DFT results

Formula	Space group	Case	Method	Result	observed
Ti2Co	I4/mmm	-1.2% uniaxial strain along [110]	DFT (PBEsol)	lattice constant a 2.941 Å; lattice constant c 9.495 Å; density 6.255 g/cm³; mean distance to the nearest neighbour 2.538 Å; shortest distance from Ti to its first shell of neighbours 2.538 Å; longest distance from Ti to its first shell of neighbours 3.269 Å	-
NaCl-type SrO	-	-	AM05	shear modulus (Hill average) 57.72 GPa; Young's modulus (Hill average) 142.5 GPa; elastic constant C11 172.7 GPa; elastic constant C44 54.79 GPa; transverse speed of sound in a polycrystal 3.379 km/s	shear modulus 58.7 GPa, Young's modulus 143 GPa (cubic, 293 K, polycrystal average from single-crystal data), C11 160.1 GPa (rock salt, single crystal), C44 56 GPa, transverse speed of sound 3.43 km/s (rock salt, polycrystal)
CsRbK₄I₆	#12	-	DFT (r2SCAN)	formation energy -1.83 eV per atom	-
C₁₀H₄O₂S₄	#2	-	DD-r2SCANH	calculated smallest direct gap 3.061 eV	-
TiBi₂ScO₆	#146	cell parameters taken from TiBi₂FeO₆	DFT (PBEsol)	density of states within about 0.2 eV of the Fermi level 0.421 states/eV per atom; elastic constant C11 166.0 GPa; elastic constant C12 222.4 GPa; elastic constant C13 121.8 GPa; elastic constant C33 136.6 GPa; elastic constant C44 60.81 GPa	-
Zr₄Ti₂MoBi	#38	-	MACE-MPA-0 (machine-learned potential)	bulk modulus 107 GPa	-
MnPt7	I4/mmm	-	DFT (PBEsol)	formation energy -0.16 eV per atom	-
PdSn6	P4/mmm	-	hybrid DFT (HSE06)	bulk modulus 61 GPa	-